DFT results

Task: estimate the DFT (r2SCAN) result for NiPd$_3$ [P4/mmm, No. 123].
Answer: density of states within about 0.4 eV of the Fermi level 0.989 states/eV per atom, spin polarisation near the Fermi level -50.44 % and largest spin moment on one atom 1.097 μB

Task: estimate the DFT (r2SCAN) result for Ir substituting for Pb in PbO2 [Pnma] (1 in 8).
Answer: density of states within about 0.4 eV of the Fermi level 0.091 states/eV per atom

Task: estimate the optB88-vdW result for Te incorporated on the Se sublattice (Te$_{\mathrm{Se}}$) (5-fold site) in In$_6$IrSe$_2$S [P1, No. 1] (substitution level 1/6).
Answer: density of states within about 0.4 eV of the Fermi level 0.217 states/eV per atom

Task: estimate the revTPSS result for Al incorporated on the Sn sublattice (Al$_{\mathrm{Sn}}$) (next to 1 Ge and 3 Sn) in Sn$_5$Ge$_7$ [P3, No. 143] (substitution level 1/15).
Answer: density of states within about 0.4 eV of the Fermi level 0.136 states/eV per atom

Task: estimate the MS0 result for Lu incorporated on the La sublattice (Lu$_{\mathrm{La}}$) (10-fold site) in Pt$_2$La$_3$ [R-3, No. 148] (substitution level 1/18).
Answer: density of states within about 0.4 eV of the Fermi level 0.906 states/eV per atom

Task: estimate the DFT-PBEsol result for V substituting for In in L12 Pt3In [Pm-3m] (1 in 8).
Answer: density of states within about 0.4 eV of the Fermi level 0.625 states/eV per atom

Q: What does HISS give for Cd incorporated on the Y sublattice (Cd$_{\mathrm{Y}}$) in ThSi2-type yttrium disilicide [I4$_1$/amd, No. 141] (substitution level 1/18)?
A: The density of states within about 0.4 eV of the Fermi level is 0.342 states/eV per atom.

Task: estimate the hybrid DFT (HSE06) result for a neutral Zr-on-Ge antisite (9-fold site) in ZrRh6Ge4 [P-6m2] (33-atom cell).
Answer: density of states within about 0.4 eV of the Fermi level 0.347 states/eV per atom

Task: estimate the TM result for NiSi$_2$ (nickel disilicide) [Fm-3m, No. 225].
Answer: density of states within about 0.4 eV of the Fermi level 0.288 states/eV per atom

Task: estimate the hybrid DFT (HSE06) result for a neutral vacant Y site (Va$_{\mathrm{Y}}$) (site 2 of 3) in Y$_5$SiSe$_5$ [P-1, No. 2] (33-atom simulation cell).
Answer: density of states within about 0.4 eV of the Fermi level 0.042 states/eV per atom

Q: What does BEEF-vdW give for ScAgCuIn [F-43m]?
A: The density of states within about 0.4 eV of the Fermi level is 0.389 states/eV per atom.

Task: estimate the hybrid DFT (HSE06) result for Mo$_2$Nb$_2$CN$_3$ [P2/m, No. 10].
Answer: density of states within about 0.4 eV of the Fermi level 0.188 states/eV per atom